Q: What does r2SCAN+U with independent particles and HSE06's gap, where absorption reaches 1 per μm give for mullite-type Bi<sub>2</sub>Fe<sub>4</sub>O<sub>9</sub> (r2SCAN+U relaxed structure)?
A: The calculated optical bandgap (E<sub>g</sub>^opt) is 3.72 eV.
Measurements on Bi2Fe4O9 (Pbam) find an optical gap of 2.13 eV (mullite-type, powder, direct transition, calcined above 873 K, diffuse reflectance).